[r2SCAN+rVV10] clean Rh(111) surface, surface Rh atom (bonded to 9 Rh, and to Cl of the adsorbate; level with the adsorbate-free surface's top heavy atom; one of 3 alike) beside reacted ClF3 (split into Cl (on Rh) and 3 × F (on Rh)), adsorbed at a surface density of 1.01 × 10¹⁴ per cm² (remark: other products may be lower): lower end of the Rh–Rh bond-length range = 2.64 Å, length of the longest rhodium–rhodium bond = 2.74 Å, Rh–Cl bond length to the adsorbate = 2.42 Å